{"compound": "sinoite (disilicon dinitride oxide)", "system": "Ni dopant on a Si site, spin-2 center in the 0 charge state, symmetry close to C1", "method": "r2SCAN on HSE06 geometries", "net spin on all the N atoms [electrons]": 1.63, "net spin on all the Ni atoms [electrons]": 1.97, "net spin on all the O atoms [electrons]": 0.33, "net spin on all the Si atoms [electrons]": 0.08}